Within ωB97M-V//ωB97X-D3(BJ), gaseous Cu(CH3C(O)CHC(CH2)O)(P(CH3)3) is found to have a ground-state spin multiplicity of 2.
Within ωB97M-V//ωB97X-D3(BJ), gaseous Mo(C2H5)I3 is found to have a ground-state spin multiplicity of 3.